DFT results

rev-vdW-DF2 run on the sublimation Al2(C9H10NO)2(Me)4(s) → Al2(C9H10NO)2(Me)4(g) (C9H10NO has SMILES [O-]C1CCCc2cccnc21), molecular crystal, space group C2, 1 formula unit per primitive cell, an ordered model of a disordered crystal (remark: this method missed its lab check on differences between like compounds; this functional's sublimation energies depend on the pseudopotentials) finished: electronic energy change on sublimation (no vibrational terms) = 181.9 kJ/mol, enthalpy of sublimation at 298 K, estimated as the static sublimation energy minus 2RT = 176.9 kJ/mol, energy required to separate the crystal into isolated molecules frozen at their crystal geometry = 185.2 kJ/mol, molecular relaxation energy (gas-phase minimum minus isolated molecule at its crystal geometry) = -3.3 kJ/mol
rev-vdW-DF2 run on solid Mo(C8H11N)(CO)3 (C8H11N has SMILES CN(C)c1ccccc1), molecular crystal, space group P-1, 4 formula units per primitive cell, hypothetical packing copied from the Cr analogue (remark: this method missed its lab check on differences between like compounds; this functional's sublimation energies depend on the pseudopotentials) finished: electronic energy change on sublimation (no vibrational terms) = 126.8 kJ/mol, enthalpy of sublimation at 298 K, estimated as the static sublimation energy minus 2RT = 121.9 kJ/mol, energy required to separate the crystal into isolated molecules frozen at their crystal geometry = 132.5 kJ/mol, molecular relaxation energy (gas-phase minimum minus isolated molecule at its crystal geometry) = -5.6 kJ/mol
r2SCAN-D4//rev-vdW-DF2 run on sublimation 1/2 In2(C6H12NO)2(Me)4(s) → InC8H18NO(g) (C6H12NO has SMILES CC([O-])=NC(C)(C)C), molecular crystal, space group P-1, hypothetical packing copied from the Al analogue (remark: the same calculation in rev-vdW-DF2 missed its lab check on differences between like compounds) finished: electronic energy change on sublimation (no vibrational terms) = 100.9 kJ/mol, sublimation enthalpy ΔH_sub at 298 K = 95.2 kJ/mol
PBE0-D4//rev-vdW-DF2 run on solid C9H27Ge3P (SMILES [CH3][Ge]([CH3])([CH3])[P]([Ge]([CH3])([CH3])[CH3])[Ge]([CH3])([CH3])[CH3]), molecular crystal, space group P21/c, 4 formula units per primitive cell, hypothetical packing copied from the Si analogue (remark: the same calculation in rev-vdW-DF2 missed its lab check on differences between like compounds) finished: electronic energy change on sublimation (no vibrational terms) = 85.3 kJ/mol, enthalpy of sublimation at 298 K, estimated as the static sublimation energy minus 2RT = 80.3 kJ/mol, D4 London dispersion contribution to the sublimation energy (no vibrations) = 98.5 kJ/mol
rev-vdW-DF2 run on solid Zr(C12H20N)(C7H7) (C12H20N has SMILES CC(C)(C)c1ccc(C(C)(C)C)[n-]1, C7H7 has SMILES C1=CC=C[CH-]C=C1), molecular crystal, space group P21/c, 4 formula units per primitive cell (remark: this method missed its lab check on differences between like compounds; this functional's sublimation energies depend on the pseudopotentials) finished: electronic energy change on sublimation (no vibrational terms) = 123.0 kJ/mol, enthalpy of sublimation at 298 K, estimated as the static sublimation energy minus 2RT = 118.0 kJ/mol, energy required to separate the crystal into isolated molecules frozen at their crystal geometry = 124.6 kJ/mol, molecular relaxation energy (gas-phase minimum minus isolated molecule at its crystal geometry) = -1.6 kJ/mol
rev-vdW-DF2 run on sublimation 1/2 Ga2(dmap)2(Me)4(s) → GaC7H18NO(g), molecular crystal, space group P21/c, 4 formula units per primitive cell, hypothetical packing copied from the In analogue, an ordered model of a disordered crystal (remark: this method missed its lab check on differences between like compounds; this functional's sublimation energies depend on the pseudopotentials) finished: electronic energy change on sublimation (no vibrational terms) = 102.3 kJ/mol, enthalpy of sublimation at 298 K, estimated as the static sublimation energy minus 2RT = 97.4 kJ/mol
r2SCAN+rVV10//rev-vdW-DF2 run on solid Zr(C12H17)(C7H7) (C12H17 has SMILES C=C[CH-]C1=CCC2CC1C2(C)C, C7H7 has SMILES C1=CC=C[CH-]C=C1), molecular crystal, space group P212121, 4 formula units per primitive cell, an ordered model of a disordered crystal (remark: the same calculation in rev-vdW-DF2 missed its lab check on differences between like compounds) finished: electronic energy change on sublimation (no vibrational terms) = 129.2 kJ/mol, enthalpy of sublimation at 298 K, estimated as the static sublimation energy minus 2RT = 124.2 kJ/mol
PBE0-D4//rev-vdW-DF2 run on solid Ti(C8H11)Br3 (C8H11 has SMILES Cc1cc[c-](C)c1C), molecular crystal, space group P-1, 2 formula units per primitive cell (remark: the same calculation in rev-vdW-DF2 missed its lab check on differences between like compounds) finished: electronic energy change on sublimation (no vibrational terms) = 97.5 kJ/mol, sublimation enthalpy ΔH_sub at 298 K = 93.4 kJ/mol, D4 London dispersion contribution to the sublimation energy (no vibrations) = 91.3 kJ/mol
PBE0-D4//rev-vdW-DF2 run on solid Ga(hfac)(Me)2, molecular crystal, space group I41/a, 8 formula units per primitive cell, hypothetical packing copied from the In analogue, an ordered model of a disordered crystal (remark: the same calculation in rev-vdW-DF2 missed its lab check on differences between like compounds) finished: electronic energy change on sublimation (no vibrational terms) = 65.7 kJ/mol, enthalpy of sublimation at 298 K, estimated as the static sublimation energy minus 2RT = 60.8 kJ/mol, D4 London dispersion contribution to the sublimation energy (no vibrations) = 74.6 kJ/mol
rev-vdW-DF2 run on solid Zr(C7H7)2Cl2 (C7H7 has SMILES C=Cc1cc[cH-]c1), molecular crystal, space group C2/c, 2 formula units per primitive cell (remark: this method missed its lab check on differences between like compounds; this functional's sublimation energies depend on the pseudopotentials) finished: electronic energy change on sublimation (no vibrational terms) = 134.6 kJ/mol, sublimation enthalpy ΔH_sub at 298 K = 129.9 kJ/mol, energy required to separate the crystal into isolated molecules frozen at their crystal geometry = 144.1 kJ/mol, molecular relaxation energy (gas-phase minimum minus isolated molecule at its crystal geometry) = -9.5 kJ/mol
r2SCAN-D4//rev-vdW-DF2 run on solid Zn(tmeda)(C3H9SeSi)2 (C3H9SeSi has SMILES C[Si](C)(C)[Se-]), molecular crystal, space group P21/c, 4 formula units per primitive cell, an ordered model of a disordered crystal (remark: the same calculation in rev-vdW-DF2 missed its lab check on differences between like compounds) finished: electronic energy change on sublimation (no vibrational terms) = 127.5 kJ/mol, enthalpy of sublimation at 298 K, estimated as the static sublimation energy minus 2RT = 122.5 kJ/mol, D4 London dispersion contribution to the sublimation energy (no vibrations) = 74.0 kJ/mol
r2SCAN+rVV10//rev-vdW-DF2 run on solid Ho(C5H5)3, molecules joined by long bonds, space group P21/c, 8 formula units per primitive cell (remark: the same calculation in rev-vdW-DF2 missed its lab check on differences between like compounds) finished: electronic energy change on sublimation (no vibrational terms) = 137.5 kJ/mol, enthalpy of sublimation at 298 K, estimated as the static sublimation energy minus 2RT = 132.6 kJ/mol
r2SCAN+rVV10//rev-vdW-DF2 run on solid Cr(C8H10)(CO)3 (C8H10 has SMILES Cc1cccc(C)c1), molecular crystal, space group P21/m, 2 formula units per primitive cell (remark: the same calculation in rev-vdW-DF2 missed its lab check on differences between like compounds) finished: electronic energy change on sublimation (no vibrational terms) = 112.5 kJ/mol, sublimation enthalpy ΔH_sub at 298 K = 106.5 kJ/mol
r2SCAN-D4//rev-vdW-DF2 run on solid Ti(hmds)2Cl2, molecular crystal, space group P212121, 4 formula units per primitive cell (remark: the same calculation in rev-vdW-DF2 missed its lab check on differences between like compounds) finished: electronic energy change on sublimation (no vibrational terms) = 104.3 kJ/mol, enthalpy of sublimation at 298 K, estimated as the static sublimation energy minus 2RT = 99.3 kJ/mol, D4 London dispersion contribution to the sublimation energy (no vibrations) = 77.9 kJ/mol
r2SCAN-D4//rev-vdW-DF2 run on solid Ir(C5H6ClO2)3 (C5H6ClO2 has SMILES CC(=O)C(Cl)=C(C)[O-]), molecular crystal, space group C2/c, 2 formula units per primitive cell, hypothetical packing copied from the Fe analogue (remark: the same calculation in rev-vdW-DF2 missed its lab check on differences between like compounds) finished: electronic energy change on sublimation (no vibrational terms) = 132.3 kJ/mol, enthalpy of sublimation at 298 K, estimated as the static sublimation energy minus 2RT = 127.3 kJ/mol, D4 London dispersion contribution to the sublimation energy (no vibrations) = 93.5 kJ/mol
r2SCAN+rVV10//rev-vdW-DF2 run on solid Rh(C5H6ClO2)3 (C5H6ClO2 has SMILES CC(=O)C(Cl)=C(C)[O-]), molecular crystal, space group C2/c, 2 formula units per primitive cell, hypothetical packing copied from the Fe analogue (remark: the same calculation in rev-vdW-DF2 missed its lab check on differences between like compounds) finished: electronic energy change on sublimation (no vibrational terms) = 153.5 kJ/mol, enthalpy of sublimation at 298 K, estimated as the static sublimation energy minus 2RT = 148.5 kJ/mol
r2SCAN-D4//rev-vdW-DF2 run on solid Ti(C14H25N2)2(NMe2)2 (C14H25N2 has SMILES CC(=NC1CCCCC1)[N-]C1CCCCC1), molecular crystal, space group P21, 2 formula units per primitive cell (remark: the same calculation in rev-vdW-DF2 missed its lab check on differences between like compounds) finished: electronic energy change on sublimation (no vibrational terms) = 146.0 kJ/mol, enthalpy of sublimation at 298 K, estimated as the static sublimation energy minus 2RT = 141.0 kJ/mol, D4 London dispersion contribution to the sublimation energy (no vibrations) = 110.4 kJ/mol
r2SCAN+rVV10//rev-vdW-DF2 run on solid Cu(C11H19O2)(C8H18Si2) (C11H19O2 has SMILES CC(C)CC(=O)C=C([O-])C(C)(C)C, C8H18Si2 has SMILES C[Si](C)(C)C#C[Si](C)(C)C), molecular crystal, space group P21/c, 4 formula units per primitive cell (remark: the same calculation in rev-vdW-DF2 missed its lab check on differences between like compounds) finished: electronic energy change on sublimation (no vibrational terms) = 146.3 kJ/mol, sublimation enthalpy ΔH_sub at 298 K = 142.4 kJ/mol
r2SCAN+rVV10//rev-vdW-DF2 run on solid Hf(C13H21)(Me)3 (C13H21 has SMILES CC(C)(C)c1cc[c-](C(C)(C)C)c1), molecular crystal, space group P21/c, 4 formula units per primitive cell (remark: the same calculation in rev-vdW-DF2 missed its lab check on differences between like compounds) finished: electronic energy change on sublimation (no vibrational terms) = 102.4 kJ/mol, enthalpy of sublimation at 298 K, estimated as the static sublimation energy minus 2RT = 97.4 kJ/mol
r2SCAN-D4//rev-vdW-DF2 run on sublimation Y2(C2H12B2N)6(s) → Y2(C2H12B2N)6(g) (C2H12B2N has SMILES [BH3-][N+]([BH3-])(C)C), molecular crystal, space group Pna21, 4 formula units per primitive cell (remark: the same calculation in rev-vdW-DF2 missed its lab check on differences between like compounds) finished: electronic energy change on sublimation (no vibrational terms) = 168.6 kJ/mol, enthalpy of sublimation at 298 K, estimated as the static sublimation energy minus 2RT = 163.6 kJ/mol, D4 London dispersion contribution to the sublimation energy (no vibrations) = 113.3 kJ/mol
r2SCAN-D4//rev-vdW-DF2 run on sublimation Cu2(C14H25N2O)2(s) → Cu2(C14H25N2O)2(g) (C14H25N2O has SMILES COC(=NC1CCCCC1)[N-]C1CCCCC1), molecular crystal, space group P21/c, 2 formula units per primitive cell (remark: the same calculation in rev-vdW-DF2 missed its lab check on differences between like compounds) finished: electronic energy change on sublimation (no vibrational terms) = 191.3 kJ/mol, sublimation enthalpy ΔH_sub at 298 K = 188.2 kJ/mol, D4 London dispersion contribution to the sublimation energy (no vibrations) = 130.4 kJ/mol
PBE0-D4//rev-vdW-DF2 run on solid Ir(C6H10)(C5H5) (C6H10 has SMILES C=CCCC=C), molecular crystal, space group Pc, 2 formula units per primitive cell, hypothetical packing copied from the Co analogue, an ordered model of a disordered crystal (remark: the same calculation in rev-vdW-DF2 missed its lab check on differences between like compounds) finished: electronic energy change on sublimation (no vibrational terms) = 85.4 kJ/mol, enthalpy of sublimation at 298 K, estimated as the static sublimation energy minus 2RT = 80.5 kJ/mol, D4 London dispersion contribution to the sublimation energy (no vibrations) = 91.6 kJ/mol
r2SCAN+rVV10//rev-vdW-DF2 run on solid Er(phen)(acac)3, molecular crystal, space group P21/c, 4 formula units per primitive cell (remark: the same calculation in rev-vdW-DF2 missed its lab check on differences between like compounds) finished: electronic energy change on sublimation (no vibrational terms) = 202.7 kJ/mol, enthalpy of sublimation at 298 K, estimated as the static sublimation energy minus 2RT = 197.7 kJ/mol
PBE0-D4//rev-vdW-DF2 run on solid Zr(C8H13O3)2(OiPr)2 (C8H13O3 has SMILES CC([O-])=CC(=O)OC(C)(C)C), molecular crystal, space group C2/c, 2 formula units per primitive cell, an ordered model of a disordered crystal (remark: the same calculation in rev-vdW-DF2 missed its lab check on differences between like compounds) finished: electronic energy change on sublimation (no vibrational terms) = 122.1 kJ/mol, enthalpy of sublimation at 298 K, estimated as the static sublimation energy minus 2RT = 117.1 kJ/mol, D4 London dispersion contribution to the sublimation energy (no vibrations) = 139.0 kJ/mol
r2SCAN-D4//rev-vdW-DF2 run on solid Ti(C8H14NO2)2(OiPr)2 (C8H14NO2 has SMILES CCN(CC)C(=O)C=C(C)[O-]), molecular crystal, space group P21/c, 4 formula units per primitive cell, hypothetical packing copied from the Zr analogue (remark: the same calculation in rev-vdW-DF2 missed its lab check on differences between like compounds) finished: electronic energy change on sublimation (no vibrational terms) = 156.4 kJ/mol, enthalpy of sublimation at 298 K, estimated as the static sublimation energy minus 2RT = 151.4 kJ/mol, D4 London dispersion contribution to the sublimation energy (no vibrations) = 97.9 kJ/mol
r2SCAN+rVV10//rev-vdW-DF2 run on solid Zr(C6H10NO)2(NEt2)2 (C6H10NO has SMILES CN=C(C)C=C(C)[O-]), molecular crystal, space group C2/c, 2 formula units per primitive cell (remark: the same calculation in rev-vdW-DF2 missed its lab check on differences between like compounds) finished: electronic energy change on sublimation (no vibrational terms) = 139.6 kJ/mol, enthalpy of sublimation at 298 K, estimated as the static sublimation energy minus 2RT = 134.7 kJ/mol
PBE0-D4//rev-vdW-DF2 run on solid Mo(C2HF2N)(CO)5 (C2HF2N has SMILES [C-]#[N+]C(F)F), molecular crystal, space group P-1, 2 formula units per primitive cell, hypothetical packing copied from the Cr analogue (remark: the same calculation in rev-vdW-DF2 missed its lab check on differences between like compounds) finished: electronic energy change on sublimation (no vibrational terms) = 86.3 kJ/mol, sublimation enthalpy ΔH_sub at 298 K = 80.5 kJ/mol, D4 London dispersion contribution to the sublimation energy (no vibrations) = 90.3 kJ/mol
r2SCAN-D4//rev-vdW-DF2 run on the sublimation 1/2 Ga2(C7H17N2O)2(Me)4(s) → GaC9H23N2O(g) (C7H17N2O has SMILES CN(C)CC([O-])CN(C)C), molecular crystal, space group P-1, 1 formula unit per primitive cell, hypothetical packing copied from the In analogue, an ordered model of a disordered crystal (remark: the same calculation in rev-vdW-DF2 missed its lab check on differences between like compounds) finished: electronic energy change on sublimation (no vibrational terms) = 114.3 kJ/mol, enthalpy of sublimation at 298 K, estimated as the static sublimation energy minus 2RT = 109.4 kJ/mol
r2SCAN-D4//rev-vdW-DF2 run on solid C14H36GeN8 (SMILES CN(C)C(=[N][Ge]([N]=C(N(C)C)N(C)C)([N](C)C)[N](C)C)N(C)C), molecular crystal, space group P21/c, 4 formula units per primitive cell (remark: the same calculation in rev-vdW-DF2 missed its lab check on differences between like compounds) finished: electronic energy change on sublimation (no vibrational terms) = 124.2 kJ/mol, enthalpy of sublimation at 298 K, estimated as the static sublimation energy minus 2RT = 119.2 kJ/mol, D4 London dispersion contribution to the sublimation energy (no vibrations) = 79.7 kJ/mol
r2SCAN-D4//rev-vdW-DF2 run on solid Ga(BH4)(Me)2, molecular crystal, space group P212121, 4 formula units per primitive cell (remark: the same calculation in rev-vdW-DF2 missed its lab check on differences between like compounds) finished: electronic energy change on sublimation (no vibrational terms) = 62.6 kJ/mol, sublimation enthalpy ΔH_sub at 298 K = 56.3 kJ/mol, D4 London dispersion contribution to the sublimation energy (no vibrations) = 29.7 kJ/mol
rev-vdW-DF2 run on solid Al(hmds)(C7H13N)H2 (C7H13N has SMILES C1CN2CCC1CC2), molecular crystal, space group P21/c, 4 formula units per primitive cell, hypothetical packing copied from the Ga analogue (remark: this method missed its lab check on differences between like compounds; this functional's sublimation energies depend on the pseudopotentials) finished: electronic energy change on sublimation (no vibrational terms) = 132.6 kJ/mol, enthalpy of sublimation at 298 K, estimated as the static sublimation energy minus 2RT = 127.6 kJ/mol, energy required to separate the crystal into isolated molecules frozen at their crystal geometry = 138.3 kJ/mol, molecular relaxation energy (gas-phase minimum minus isolated molecule at its crystal geometry) = -5.7 kJ/mol
rev-vdW-DF2 run on sublimation Ta2(OiPr)8(OMe)2(s) → Ta2(OiPr)8(OMe)2(g), molecular crystal, space group P-1, 1 formula unit per primitive cell (remark: this method missed its lab check on differences between like compounds; this functional's sublimation energies depend on the pseudopotentials) finished: electronic energy change on sublimation (no vibrational terms) = 151.7 kJ/mol, sublimation enthalpy ΔH_sub at 298 K = 149.3 kJ/mol, energy required to separate the crystal into isolated molecules frozen at their crystal geometry = 159.7 kJ/mol, molecular relaxation energy (gas-phase minimum minus isolated molecule at its crystal geometry) = -7.9 kJ/mol